Simulation summary

crystal	space group	theory	result
Ba2YbCu4O8	Cmmm	r²SCAN	electrons per atom (filled shells, Ba 5p) 5.9; band centre from the Fermi level (filled shells, Ba 5p) -11.36 eV; electrons per atom (filled shells, Yb 5d) 1.2; band centre from the Fermi level (filled shells, Yb 5d) -4.02 eV; electrons per atom (filled shells, Yb 4f) 13.1; band centre from the Fermi level (filled shells, Yb 4f) -1.88 eV
Pr6Fe13Tl	I4/mcm	r²SCAN	electrons per atom (filled shells, Tl 6p) 2.4; band centre from the Fermi level (filled shells, Tl 6p) -1.21 eV
La3Mg2In3	Immm	r²SCAN	electrons per atom (filled shells, La 5d) 2.4; band centre from the Fermi level (filled shells, La 5d) -1.70 eV; electrons per atom (filled shells, La 4f) 0.1; band centre from the Fermi level (filled shells, La 4f) -0.97 eV; electrons per atom (filled shells, In 5s) 1.3; band centre from the Fermi level (filled shells, In 5s) -5.49 eV
Au5GeSb4	I4/mmm	r²SCAN	electrons per atom (filled shells, Sb 5s) 1.8; band centre from the Fermi level (filled shells, Sb 5s) -9.35 eV; electrons per atom (filled shells, Sb 5p) 3.4; band centre from the Fermi level (filled shells, Sb 5p) -3.55 eV
Na4MnPu3Se8	R-3m	r2SCAN+rVV10	electrons per atom (filled shells, Mn 3d) 5.3; band centre from the Fermi level (filled shells, Mn 3d) -3.23 eV; electrons per atom (filled shells, Pu 6d) 2.2; electrons per atom (filled shells, Pu 5f) 5.2; band centre from the Fermi level (filled shells, Pu 5f) -1.27 eV; electrons per atom (filled shells, Se 4p) 4.7
PdAu6In	P-6m2	r²SCAN	electrons per atom (filled shells, Pd 4d) 9.5; band centre from the Fermi level (filled shells, Pd 4d) -2.06 eV; electrons per atom (filled shells, Au 5d) 9.7; band centre from the Fermi level (filled shells, Au 5d) -4.46 eV; electrons per atom (filled shells, In 5s) 1.3; band centre from the Fermi level (filled shells, In 5s) -6.29 eV
BaCoGe	C2/m	r²SCAN	electrons per atom (filled shells, Ge 4p) 3.7; band centre from the Fermi level (filled shells, Ge 4p) -2.27 eV
La4Sb2N	I4/mmm	r2SCAN+rVV10	electrons per atom (filled shells, La 5d) 1.9; band centre from the Fermi level (filled shells, La 5d) -2.25 eV; electrons per atom (filled shells, La 4f) 0.2; band centre from the Fermi level (filled shells, La 4f) -2.01 eV; electrons per atom (filled shells, Sb 5s) 1.5; band centre from the Fermi level (filled shells, Sb 5s) -9.42 eV
Ta5Ru6Rh	Immm	r²SCAN	electrons per atom (filled shells, Ta 5d) 3.7; band centre from the Fermi level (filled shells, Ta 5d) -3.49 eV; electrons per atom (filled shells, Ru 4d) 7.3; band centre from the Fermi level (filled shells, Ru 4d) -3.16 eV; electrons per atom (filled shells, Rh 4d) 8.2; band centre from the Fermi level (filled shells, Rh 4d) -2.96 eV
Sr2In3Ge	Pmm2	r²SCAN	electrons per atom (filled shells, In 5s) 1.1; band centre from the Fermi level (filled shells, In 5s) -6.15 eV; electrons per atom (filled shells, In 5p) 2.6; band centre from the Fermi level (filled shells, In 5p) -2.36 eV; electrons per atom (filled shells, Ge 4s) 1.4; band centre from the Fermi level (filled shells, Ge 4s) -8.75 eV
ScMn2CP	Cmcm	r²SCAN	electrons per atom (filled shells, Sc 3d) 1.8; electrons per atom (filled shells, Mn 3d) 5.8; band centre from the Fermi level (filled shells, Mn 3d) -2.71 eV; electrons per atom (filled shells, C 2p) 3.4; band centre from the Fermi level (filled shells, C 2p) -3.62 eV; electrons per atom (filled shells, P 3p) 3.9
Sc2MgTiC	P4/mmm	r²SCAN	electrons per atom (filled shells, Sc 3d) 1.9; band centre from the Fermi level (filled shells, Sc 3d) -1.43 eV; electrons per atom (filled shells, Ti 3d) 2.8; band centre from the Fermi level (filled shells, Ti 3d) -1.40 eV; electrons per atom (filled shells, C 2p) 3.6; band centre from the Fermi level (filled shells, C 2p) -2.75 eV
Sr8P5Cl	I-4	r2SCAN+rVV10	electrons per atom (filled shells, P 3p) 5.0; band centre from the valence band top (filled shells, P 3p) -1.05 eV; electrons per atom (filled shells, Cl 3p) 5.7; band centre from the valence band top (filled shells, Cl 3p) -5.54 eV
Cs3PtH5	P4/mbm	r²SCAN	electrons per atom (filled shells, Cs 5p) 6.0; band centre from the valence band top (filled shells, Cs 5p) -8.58 eV; electrons per atom (filled shells, Pt 5d) 9.1; band centre from the valence band top (filled shells, Pt 5d) -1.77 eV; electrons per atom (filled shells, H 1s) 1.4; band centre from the valence band top (filled shells, H 1s) -2.44 eV
NbIr4Al3	P4/mmm	r²SCAN	electrons per atom (filled shells, Nb 4d) 4.1; band centre from the Fermi level (filled shells, Nb 4d) -2.68 eV; electrons per atom (filled shells, Ir 5d) 8.1; band centre from the Fermi level (filled shells, Ir 5d) -3.51 eV; electrons per atom (filled shells, Al 3p) 2.2; band centre from the Fermi level (filled shells, Al 3p) -5.09 eV
BaIn2TiF8	P2/m	r2SCAN+U	electrons per atom (filled shells, Ba 5p) 5.9; band centre from the valence band top (filled shells, Ba 5p) -11.95 eV; electrons per atom (filled shells, In 5s) 1.8; band centre from the valence band top (filled shells, In 5s) -1.80 eV; electrons per atom (filled shells, In 5p) 0.5; band centre from the valence band top (filled shells, In 5p) -4.25 eV